Simulation summary

formula, system, method, remark, segregation energy from interstitial solution in bulk tungsten to the energetically most favourable site (negative if bound) [eV]
N at the bcc W Σ13 (510)[001] symmetric tilt boundary, one solute atom per 0.77 nm², GGA-PBEsol, the same calculation in r2SCAN missed its lab check, -2.56